First-principles data

Zr2Si (space group #139), (100) face, 3.9 Å slab by LDA => work function φ 3.85 eV
LaZnAsN (space group #160), (11-20) face, 5.9 Å slab by r²SCAN+SOC => work function φ 3.94 eV